InS (F-43m) / DFT (r2SCAN) / crystal density 3.998 g/cm3 / ⟨dNN⟩ 2.706 Å / unit-cell parameter a 6.249 Å / closest interatomic contact involving indium 2.706 Å [experimental value: InS (orthorhombic, Pnnm): density 5.2 g/cm³ (298 K)]